Simulation summary

Sc2VAsO8 (space group Amm2)
functional: RS-DDH
theoretical band gap Eg: 5.65 eV

AgNi2VS4 (space group P-42m), biaxial ε∥ = +2%, (001) plane
functional: PBEsol
theoretical band gap Eg: 0.00 eV

Hf3TiO8 (space group R-3m)
functional: HSE06
theoretical band gap Eg: 3.54 eV

RbNCO (space group R3m), lattice parameters set to KNCO values
functional: DD-RSH-CAM
theoretical band gap Eg: 8.79 eV

SnSeO (space group P3m1)
functional: rev-vdW-DF2
theoretical band gap Eg: 0.00 eV

C14H8Se2 (space group P2_1/c), +2% (100) biaxial strain, out-of-plane dimension fixed
functional: evGW@r²SCAN
theoretical band gap Eg: 4.70 eV

Ag2AlGaO4 (space group C2/m), lattice parameters set to Ag2CrGaO4 values
functional: HSE06
theoretical band gap Eg: 2.38 eV

Hg2ZnTe3 (space group Immm), lattice parameters set to Cd2ZnTe3 values
functional: HSE06
theoretical band gap Eg: 0.00 eV

C10H14O4Pt (space group P-1), +1% biaxial strain in the (001) plane, other dimensions held
functional: HSE06
theoretical band gap Eg: 3.55 eV

thortveitite-type indium digermanate, biaxial ε∥ = -2.4%, (100) plane
functional: PBE0-1/3
theoretical band gap Eg: 5.58 eV
experimental value: unstrained In2Ge2O7 (C2/m): band gap 4.43 eV

La2InTe (space group R-3m)
functional: r²SCAN
theoretical band gap Eg: 0.00 eV

ScNi4Li (space group F-43m), lattice parameters set to ScNi4Cu values
functional: HSE06
theoretical band gap Eg: 0.00 eV

BaFeSeO6 (space group C2), moments aligned in the same direction
functional: HSE06
remark: doubtful
theoretical band gap Eg: 3.25 eV

HfGe2 (space group Cmcm), +2% uniaxial strain along [001]
functional: r²SCAN
theoretical band gap Eg: 0.00 eV
experimental value: unstrained HfGe2 (Cmcm): band gap 0 eV (a metal, no gap)

ZnCdSe4 (space group P2_1/c), strained +6.75% in shear between [001] and [010]
functional: PBEsol
theoretical band gap Eg: 0.53 eV

Pd5Cu (space group Cmmm), +1.5% (001) biaxial strain, out-of-plane dimension fixed
functional: PBEsol
theoretical band gap Eg: 0.00 eV

TiNb2Mo (space group Immm)
functional: HSE06
theoretical band gap Eg: 0.00 eV

Ag3Cu5 (space group Cm)
functional: HISS
theoretical band gap Eg: 0.00 eV

Ba3MgTa2S9 (space group P-3m1)
functional: HSE06
theoretical band gap Eg: 1.09 eV

BaSrCu3O5 (space group Pm)
functional: PBEsol
theoretical band gap Eg: 0.00 eV

CrFe2Al (space group F-43m)
functional: r²SCAN
theoretical band gap Eg: 0.00 eV

PtNi (space group R-3m), alternating spin-up and spin-down (11-20) planes
functional: PBEsol
theoretical band gap Eg: 0.00 eV
experimental value: Pt0.5Ni0.5 (alloy, disordered fcc, Fm-3m): band gap 0 eV (a metal, no gap)

Ta2NbW8 (space group C2/m)
functional: MS-PBEl
theoretical band gap Eg: 0.00 eV

Cs2NiTeO6 (space group P-3m1), at 8 GPa
functional: DD-RSH-CAM
theoretical band gap Eg: 5.03 eV